Within HSE06 on r²SCAN geometries, a Ga atom (bonded to 4 O; 3.70 Å from the defect) at interstitial H (charge +1; as a hydroxyl; nearest metals Ga at 2.4 Å, Zn at 2.7 Å, Ga at 2.8 Å, Zn at 2.8 Å and Ga at 3.4 Å) in amorphous oxide of Ga and Zn in the atomic ratio 1:1 (remark: such values missed their lab check; a learned potential made the glass; the sign means little, as η is near 1) is found to have a gallium-71 quadrupolar coupling C_Q of -12.7 MHz.
A Ga atom (bonded to 4 O; 2.94 Å from the defect) at interstitial H (charge -1; as a hydroxyl; nearest metals Zn at 2.3 Å, Ga at 2.4 Å, Zn at 2.9 Å, Ga at 2.9 Å and Ga at 3.1 Å) in amorphous oxide of Ga and Zn in the atomic ratio 2:1 was studied in HSE06 on r²SCAN geometries (remark: such values missed their lab check; a learned potential made the glass; metals trap two of the electrons; includes a lasting rearrangement of the glass), where its gallium-71 quadrupolar coupling C_Q equals 14.2 MHz.